Simulation summary

r²SCAN+SOC gives the (100) surface of BaAg2Sn2 [I4/mmm] (4.8 Å film) a surface energy of 0.73 J/m².